Computed values

## BaCaSiO4 [I-4]
DFT (r2SCAN) results
magnetic moment: 0.00 μ_B/atom

## Sr2Co2O5 [Ima2]
DFT (r2SCAN) results
remark: the magnetic order is undecided
magnetic moment: 0.10 μ_B/atom